{"formula": "Nb2VC2(001) slab", "sg": "C2/m, #12", "case": "5.5 Å thin film", "xc": "PBEsol", "D(E) averaged from about 0.2 eV below to about 0.2 eV above EF [states/eV per atom]": 0.739}